First-principles data

With DFT-r2SCAN, we obtain for GeSn3W2 (Cm) (+4.5% shear strain between [010] and [001]) a density of states within about 0.2 eV of the Fermi energy of 0.211 states/eV per atom, a strain energy Es of 15.79 meV/atom and a shear stress of 6.086 GPa.
Calculations on PdAu6In (I4/mmm) with DFT-PBEsol yield a density of states within about 0.2 eV of the Fermi energy of 0.306 states/eV per atom.
Calculations on inverse perovskite InNSc3 (+1.5% uniaxial strain along [001]) with mBEEF yield a density of states within about 0.2 eV of the Fermi energy of 0.503 states/eV per atom, a strain energy Es of 2.140 meV/atom and an axial stress under uniaxial loading (tensile positive) of 2.943 GPa.
Calculations on AuCuPtSc (Pmmm) with PBEsol+SOC yield a density of states within about 0.2 eV of the Fermi energy of 0.720 states/eV per atom and a ⟨vF⟩ of 3.210 10⁵ m/s.
Calculations on 1T-ZrTe2 (P-3m1) (-1% uniaxial strain along [11-20]) with DFT-PBEsol yield a density of states within about 0.2 eV of the Fermi energy of 0.332 states/eV per atom and a ⟨vF⟩ of 4.535 10⁵ m/s.
Calculations on PPt (R-3m) (-4.5% biaxial strain in the (0001) plane) with DFT-HSE06 yield a density of states within about 0.2 eV of the Fermi energy of 0.382 states/eV per atom and a ⟨vF⟩ of 8.109 10⁵ m/s.
Calculations on ZrMoNi2Ge4 (P4mm) with DFT-r2SCAN yield a density of states within about 0.2 eV of the Fermi energy of 0.500 states/eV per atom, a spin polarization near EF of -35.85 % and a largest on-site spin moment of 0.347 μ_B.
Calculations on Ti2PdNiSi4 (Pm) (-2.4% uniaxial strain along [010]) with DFT-PBEsol yield a density of states within about 0.2 eV of the Fermi energy of 0.397 states/eV per atom, a strain energy Es of 4.191 meV/atom and an axial stress under uniaxial loading (tensile positive) of -3.963 GPa.
With DFT-PBEsol, we obtain for Cu2HgS3SnTe (Cm) (+3.6% shear strain between [001] and [010]) (remark: doubtful: the average over energy may be far from the value at the Fermi level itself, and can even change the other way) a density of states within about 0.2 eV of the Fermi energy of 0.068 states/eV per atom.
Calculations on Co4CuIn3 (P4/mmm) with r²SCAN+rVV10 yield a density of states within about 0.2 eV of the Fermi energy of 0.579 states/eV per atom, a spin polarization near EF of -43.31 % and a largest on-site spin moment of 1.753 μ_B.
Calculations on FeZnPb2O6 (R3) (on the lattice of FeZnSn2O6) with DFT-PBEsol yield a density of states within about 0.2 eV of the Fermi energy of 0.408 states/eV per atom, a spin polarization near EF of -37.63 % and a largest on-site spin moment of 1.655 μ_B.
With DFT-r2SCAN, we obtain for AgIr2Rh3 (P3m1) (-1.5% uniaxial strain along [0001]) a density of states within about 0.2 eV of the Fermi energy of 1.192 states/eV per atom, a strain energy Es of 3.092 meV/atom and an axial stress under uniaxial loading (tensile positive) of -4.667 GPa.
With r²SCAN+rVV10, we obtain for Sc4FePd2Zn (R-3m) a density of states within about 0.2 eV of the Fermi energy of 0.554 states/eV per atom.
Calculations on MoPt2 (P6/mmm) with DFT-r2SCAN yield a density of states within about 0.2 eV of the Fermi energy of 0.702 states/eV per atom and a ⟨vF⟩ of 5.466 10⁵ m/s.
With MS1, we obtain for Ag4Co (Ibam) a density of states within about 0.2 eV of the Fermi energy of 0.373 states/eV per atom, a spin polarization near EF of -22.95 % and a largest on-site spin moment of 2.006 μ_B.
Calculations on IrLa2 (R-3m) with DFT-PBEsol yield a density of states within about 0.2 eV of the Fermi energy of 1.009 states/eV per atom and a ⟨vF⟩ of 3.980 10⁵ m/s.